Simulation summary

the elementary step Ir(CH2CHCHCH2)* + O* → Ir(CH2CHCCH2)* + OH* on Ir(211) was studied in r²SCAN+rVV10//rev-vdW-DF2 (remark: the same calculation in rev-vdW-DF2 missed its lab check), where its activation barrier from the separately adsorbed reactants equals 2.00 eV.
the Σ9 (221)[1-10] symmetric tilt grain boundary in CsCl-type IrAl was studied in r2SCAN meta-GGA, where its radius of the largest interstitial hole, to the nearest nucleus equals 1.95 Å.